clean Cu(100), ordered monolayer of the thiol C12H23F3S (R-SH → RS* + ½ H2, R = 12,12,12-trifluorododecyl), 1-molecule cell, 3.94 molecules/nm² by rev-vdW-DF2 (remark: not checked against measurements) => bare-surface work function Φ0 4.82 eV
bare Ir(111), ordered monolayer of the phosphonic acid C8H19O3P (R-PO(OH)2 → RPO3H* + ½ H2, R = octyl), 5.24 molecules per nm², 1 per cell by r2SCAN+rVV10 on rev-vdW-DF2 geometries (remark: not checked against measurements) => bare-surface work function Φ0 5.64 eV
clean W(110), ordered monolayer of the amine C10H6F17N (R-NH2 → RNH2*, R = 1H,1H,2H,2H-perfluorodecyl), 1-molecule cell, 2.36 molecules/nm² by optB88-vdW on rev-vdW-DF2 geometries (remark: not checked against measurements; noisy by about 0.05 eV) => bare-surface work function Φ0 5.06 eV
clean TiN(100) surface, ordered monolayer of the sulfonic acid C12H26O3S (R-SO3H → RSO3* + ½ H2, R = dodecyl), 2-molecule cell, 3.2 molecules/nm² by optB88-vdW on rev-vdW-DF2 geometries (remark: not checked against measurements; noisy by about 0.05 eV) => bare-surface work function Φ0 3.19 eV
clean Mo(110), ordered monolayer of the phosphonic acid C6H7O3P (R-PO(OH)2 → RPO3* + H2, R = phenyl), 2-molecule cell, 4.09 molecules/nm² by optB88-vdW on rev-vdW-DF2 geometries (remark: not checked against measurements; noisy by about 0.05 eV) => bare-surface work function Φ0 4.85 eV
clean Ag(111), ordered monolayer of the thiol C8H18S (R-SH → RS* + ½ H2, R = octyl), 2-molecule cell, 3.97 molecules/nm² by rev-vdW-DF2 (remark: not checked against measurements) => bare-surface work function Φ0 4.80 eV
bare Ta(110), ordered monolayer of the thiol C10H5F17S (R-SH → RS* + ½ H2, R = 1H,1H,2H,2H-perfluorodecyl), 3.72 molecules per nm², 2 per cell by optB88-vdW on rev-vdW-DF2 geometries (remark: not checked against measurements; noisy by about 0.05 eV) => bare-surface work function Φ0 4.99 eV
bare Au(111), ordered monolayer of the thiol C7H8S (R-SH → RS* + ½ H2, R = benzyl), 3.92 molecules per nm², 2 per cell by optB88-vdW on rev-vdW-DF2 geometries (remark: not checked against measurements; noisy by about 0.05 eV; without the herringbone reconstruction) => bare-surface work function Φ0 5.51 eV